Formula & System & Functional & Remark & Result \\
\hline
clean gold (111) surface & ordered monolayer of the alkyne C20H38 (R-C≡CH → RCC* + ½ H2, R = octadecyl), grafting density 3.92 molecules/nm², 2 per simulation cell & r2SCAN+rVV10 on rev-vdW-DF2 geometries & this kind of calculation missed its lab check; such changes were mostly too negative; without the herringbone reconstruction & work function shift ΔΦ on coating -1.90 eV \\
bare m-HfO$_2$($\bar{1}$11) surface & ordered monolayer of the carboxylic acid C7H6O2 (R-COOH → RCOO* + H*, R = phenyl, H* on a surface anion), grafting density 4.58 molecules/nm², 2 per simulation cell & r2SCAN+rVV10 on rev-vdW-DF2 geometries & this kind of calculation missed its lab check; such changes were mostly too negative & Φ$_{coated}$ − Φ$_{uncoated}$ (step in E$_{vac}$ at zero band bending) -2.05 eV \\
clean cobalt (0001) surface & ordered monolayer of the sulfonic acid C18H38O3S (R-SO3H → RSO3* + ½ H2, R = octadecyl), grafting density 3.17 molecules/nm², 1 per simulation cell & rev-vdW-DF2 & this kind of calculation missed its lab check; such changes were mostly too negative & work function shift ΔΦ on coating -0.14 eV \\
bare W(110) & ordered monolayer of the amine C12H27N (R-NH2 → RNH2*, R = dodecyl), 3.54 molecules per nm², 1 per cell & BEEF-vdW on rev-vdW-DF2 geometries & this kind of calculation missed its lab check; such changes were mostly too negative & work function shift ΔΦ on coating -2.57 eV \\
clean copper (111) surface & ordered monolayer of the carboxylic acid C7H6O2 (R-COOH → RCOO* + ½ H2, R = phenyl), grafting density 5.21 molecules/nm², 2 per simulation cell & BEEF-vdW on rev-vdW-DF2 geometries & this kind of calculation missed its lab check; such changes were mostly too negative & work function shift ΔΦ on coating -1.52 eV \\
bare anatase TiO2(101) & ordered monolayer of the phosphonic acid C11H25O3P (R-PO(OH)2 → RPO3H* + H*, R = undecyl, H* on a surface anion), 2.58 molecules per nm², 1 per cell & BEEF-vdW on rev-vdW-DF2 geometries & this kind of calculation missed its lab check; such changes were mostly too negative & Φ$_{coated}$ − Φ$_{uncoated}$ (step in E$_{vac}$ at zero band bending) -1.25 eV \\
clean tantalum (110) surface & ordered monolayer of the thiol C12H26S (R-SH → RS* + ½ H2, R = dodecyl), grafting density 4.35 molecules/nm², 1 per simulation cell & BEEF-vdW on rev-vdW-DF2 geometries & this kind of calculation missed its lab check; such changes were mostly too negative & work function shift ΔΦ on coating -2.33 eV \\
bare (0001) surface of α-Al$_2$O$_3$ & ordered monolayer of the carboxylic acid C5H10O2 (R-COOH → RCOO* + H*, R = butyl, H* on a surface anion), grafting density 3.41 molecules/nm², 2 per simulation cell & optB88-vdW on rev-vdW-DF2 geometries & this kind of calculation missed its lab check; such changes were mostly too negative; a surface atom has sunk, which raises the work function, and another form may be as low & Φ$_{coated}$ − Φ$_{uncoated}$ (step in E$_{vac}$ at zero band bending) 0.53 eV \\
bare Mo(110) & ordered monolayer of the phosphonic acid C8H19O3P (R-PO(OH)2 → RPO3H* + ½ H2, R = octyl), 3.58 molecules per nm², 1 per cell & r2SCAN+rVV10 on rev-vdW-DF2 geometries & this kind of calculation missed its lab check; such changes were mostly too negative & work function shift ΔΦ on coating -1.90 eV \\
bare Ag(111) & ordered monolayer of the carboxylic acid C5H10O2 (R-COOH → RCOO* + ½ H2, R = butyl), 3.97 molecules per nm², 2 per cell & optB88-vdW on rev-vdW-DF2 geometries & this kind of calculation missed its lab check; such changes were mostly too negative; noisy by about 0.05 eV & work function shift ΔΦ on coating -0.24 eV \\
uncoated Cu$_2$O(111) substrate & ordered monolayer of the thiol C10H5F17S (R-SH → RS* + H*, R = 1H,1H,2H,2H-perfluorodecyl, H* on a surface anion), grafting density 2.15 molecules/nm², 2 per simulation cell & r2SCAN+rVV10 on rev-vdW-DF2 geometries & this kind of calculation missed its lab check; such changes were mostly too negative; a non-stoichiometric surface may be more stable; includes a rearrangement of the surface & Φ$_{coated}$ − Φ$_{uncoated}$ (step in E$_{vac}$ at zero band bending) -0.72 eV \\
bare monoclinic WO3(001) & ordered monolayer of the carboxylic acid C12H24O3 (R-COOH → RCOO* + H*, R = 11-hydroxyundecyl, H* on a surface anion), 1.84 molecules per nm², 1 per cell & BEEF-vdW on rev-vdW-DF2 geometries & this kind of calculation missed its lab check; such changes were mostly too negative; protons moved, so the layer isn't quite the equation's product & Φ$_{coated}$ − Φ$_{uncoated}$ (step in E$_{vac}$ at zero band bending) -1.25 eV \\
clean iridium (111) surface & ordered monolayer of the thiol C8H18S (R-SH → RS* + ½ H2, R = octyl), grafting density 5.24 molecules/nm², 1 per simulation cell & rev-vdW-DF2 & this kind of calculation missed its lab check; such changes were mostly too negative & work function shift ΔΦ on coating -2.36 eV \\
(0001)-oriented alpha-quartz SiO$_2$ substrate with 9.7 geminal surface hydroxyls per nm² & ordered monolayer of the silanetriol C6H7F9O3Si (O-H* + R-Si(OH)3 → O-Si(OH)2R* + H2O, R = 1H,1H,2H,2H-perfluorohexyl), grafting density 3.25 molecules/nm², 2 per simulation cell & r2SCAN+rVV10 on rev-vdW-DF2 geometries & this kind of calculation missed its lab check; such changes were mostly too negative; the silanes aren't cross-linked & Φ$_{coated}$ − Φ$_{uncoated}$ (step in E$_{vac}$ at zero band bending) 1.05 eV \\
bare Ru(0001) & ordered monolayer of the phosphonic acid C4H11O3P (R-PO(OH)2 → RPO3H* + ½ H2, R = butyl), 4.54 molecules per nm², 2 per cell & r2SCAN+rVV10 on rev-vdW-DF2 geometries & this kind of calculation missed its lab check; such changes were mostly too negative & work function shift ΔΦ on coating -2.69 eV \\
Si(111) with every atop Si site capped by one H atom & ordered monolayer of the alkene C20H40 (Si-H* + R-CH=CH2 → Si-CH2CH2R*, R = octadecyl), grafting density 5.21 molecules/nm², 2 per simulation cell & BEEF-vdW on rev-vdW-DF2 geometries & this kind of calculation missed its lab check; such changes were mostly too negative & Φ$_{coated}$ − Φ$_{uncoated}$ (step in E$_{vac}$ at zero band bending) -0.93 eV \\